interstitial H near the interface of monoclinic ZrO2(001) on amorphous SiO2 (6.3 Å into the amorphous SiO2 from interface 1, bonded to 1 O at charge +1, bonded to 1 Si at charge -1, Fermi level at the VBM of monoclinic ZrO2, against H2 molecules) was studied in HSE06 (remark: one site in one model; not checked against measurements), where its E$_{form}$(q = +1) equals -2.29 eV and its E$_{form}$(q = 0) equals 2.31 eV.
SiF$_2$I on Si-terminated tetragonal MoSi$_2$(112) was studied in rev-vdW-DF2 (remark: this method missed its lab check; some starts fell apart, so it may be short-lived), where its ΔE$_{form}$ (ref. HF(g), SiH$_4$(g), HI(g), H$_2$(g)) equals -4.18 eV.
Within HISS, a near-interface V_O at the 4H-SiC(0001)/Al$_2$O$_3$ interface (0.8 Å into the amorphous Al2O3 from interface 1, the Si face, (0001), of 4H-SiC against Al2O3, at a site bonded to 1 Al + 1 Si, Fermi level at the VBM of 4H-SiC, against O2 molecules) (remark: one site in one model; not checked against measurements) is found to have an E$_{form}$(q = +1) of 4.41 eV.
Within HSE06, hydrogen interstitial near the heterointerface of an amorphous HfO$_2$ film on amorphous InGaZn$_4$O$_7$ (d = 1.6 Å from interface 2 into a-InGaZn$_4$O$_7$, bonding: 1 O (q = +1), 1 Hf + 2 Zn (q = -1), E$_F$ = VBM of a-InGaZn$_4$O$_7$, reference: molecular H$_2$) (remark: one site in one model; not checked against measurements) is found to have an E$_{form}$(q = +1) of -3.31 eV.